{"compound": "quaternary Heusler VFeCoAl", "space_group": "F-43m", "method": "r2SCAN", "density of states within about 0.4 eV of the Fermi level [states/eV per atom]": 0.549, "spin polarisation near the Fermi level [%]": 76.63, "largest spin moment on one atom [μB]": 0.818}
{"compound": "Hf2SSe2Te", "space_group": "P3m1", "system": "neutral Te interstitial, 24-atom cell", "method": "r²SCAN+D3(BJ)", "remark": "doubtful", "density of states within about 0.4 eV of the Fermi level [states/eV per atom]": 0.091}
{"compound": "pyrite-type silicon diarsenide", "system": "neutral point defect Si_{i}, 24-atom supercell", "method": "PBE", "density of states within about 0.4 eV of the Fermi level [states/eV per atom]": 0.246}
{"compound": "CoNi3SiGe3", "space_group": "Pm", "system": "neutral point defect Si_{Ni} (next to 2 Co, 4 Ge, 2 Ni and 2 Si), 32-atom supercell", "method": "r2SCAN", "density of states within about 0.4 eV of the Fermi level [states/eV per atom]": 0.347}
{"compound": "Cr3Si-type triniobium aluminide", "method": "PW91", "density of states within about 0.4 eV of the Fermi level [states/eV per atom]": 1.308}
{"compound": "ordered Pt2Ge1.5Si1.5", "space_group": "P-6m2", "system": "neutral point defect Pt_{i}, 30-atom supercell", "method": "PW91", "density of states within about 0.4 eV of the Fermi level [states/eV per atom]": 0.334}
{"compound": "GeAlAsSe", "space_group": "P4/mmm", "system": "neutral point defect As_{Se}, 32-atom supercell", "method": "PBE", "density of states within about 0.4 eV of the Fermi level [states/eV per atom]": 0.248}
{"compound": "nickel trialuminide", "space_group": "Cmmm", "system": "neutral point defect Va_{Ni}, 48-atom supercell", "method": "PBEsol", "density of states within about 0.4 eV of the Fermi level [states/eV per atom]": 0.408}
{"compound": "CSi7", "space_group": "Amm2", "system": "neutral Si vacancy (site 2 of 5), 32-atom cell", "method": "PBE", "density of states within about 0.4 eV of the Fermi level [states/eV per atom]": 0.175}
{"compound": "Fe2CoNi", "space_group": "Pmmm", "method": "LDA", "density of states within about 0.4 eV of the Fermi level [states/eV per atom]": 1.425, "spin polarisation near the Fermi level [%]": 5.21, "largest spin moment on one atom [μB]": 2.117}
{"compound": "Pt2NiCuAl4", "space_group": "C2", "method": "LDA", "density of states within about 0.4 eV of the Fermi level [states/eV per atom]": 0.297}
{"compound": "Ru6Ga5Al", "space_group": "Pmmm", "system": "neutral point defect Va_{Ru} (next to 8 Ga), 24-atom supercell", "method": "r2SCAN", "density of states within about 0.4 eV of the Fermi level [states/eV per atom]": 0.691}